Calculated properties

When Ba2FeTaO6 [Fm-3m, cubic] is calculated with r2SCAN meta-GGA (remark: not the ground state), the unit-cell edge length a is 8.116 Å, the calculated density is 7.546 g/cm^3 and the mean nearest-neighbour (NN) spacing is 2.179 Å. When NaCdP [F-43m] is calculated with DFT (PBEsol), the atomic volume is 21.2 A^3/atom. When ordered ZnS0.5Te0.5 [P3m1, trigonal] (biaxially strained by +1.2% in the (11-20) plane) is calculated with PET-OMat-S (machine-learned potential), the atomic volume is 25.1 A^3/atom. When ZnCd3STe3 [Cm, monoclinic] is calculated with HSE06 hybrid DFT, the atomic volume is 31.0 A^3/atom. We ran DFT-LDA on TiAgBr6 [P-1] (remark: doubtful: it includes the strain energy of another functional's geometry) and found that its ΔHf is -1.04 eV atom⁻¹. When SrHSCl [P6_3mc, hexagonal] is calculated with DFT (PBEsol) (remark: without LO-TO splitting), the highest phonon wavenumber at q = 0 (without LO–TO splitting) is 2632 cm⁻¹. When ordered Sb2Se0.5Te2.5 [C2/m, monoclinic] is calculated with DFT-LDA, the ΔHf is -0.05 eV atom⁻¹. We ran DFT-LDA on In4AlP4Sb [Imm2] (+0.75% uniaxial strain along [010]) and found that its calculated band gap Eg is 0.30 eV. We ran AM05+U+SOC on CaFeS2O8 [C2/m, monoclinic] and found that its net magnetization is 0.33 μ_B/atom. When Li3PSSe3 [Cm, monoclinic] is calculated with DFT (PBEsol), the lowest zone-center optical phonon frequency (negative if imaginary) is 51.60 cm⁻¹. We ran LDA (VWN) on ZrV3Ru4 [Im-3m, cubic] and found that its density of states within about 0.4 eV of the Fermi energy is 1.540 states/eV per atom, its near-EF spin polarization is 14.31 % and its maximum local spin moment is 0.317 Bohr magnetons. We ran r2SCAN meta-GGA on BiAuTe2 [R-3m] and found that its ΔHf is -0.07 eV atom⁻¹. We ran HISS on CdY2Ag [P4/mmm, tetragonal] (biaxially strained by +2.4% in the (001) plane) and found that its calculated band gap Eg is 0.00 eV. We ran WC on Ru3Ir2Ag [P3m1, trigonal] and found that its density of states within about 0.2 eV of the Fermi energy is 0.977 states/eV per atom. When AgAl5 [P1, triclinic] is calculated with MACE-MPA-0 (machine-learned potential), the atomic volume is 16.7 A^3/atom. We ran PET-MAD-S 1.6 (machine-learned potential) on RbClF2 [R-3m] (remark: without LO-TO splitting) and found that its highest phonon wavenumber at q = 0 (without LO–TO splitting) is 453 cm⁻¹.